Crystal	System	Method	Remark	Bond dissociation energy at 0 K [eV]
the gas-phase dissociation TaF5(py) → TaF5 + pyridine	py: pyridine	r²SCAN-D4//ωB97X-D3(BJ)	not checked against measurements	1.42
the gas-phase dissociation GeH2(AsH3) → GeH2 + AsH3	-	PBE0-D3(BJ)//ωB97X-D3(BJ)	not checked against measurements	0.80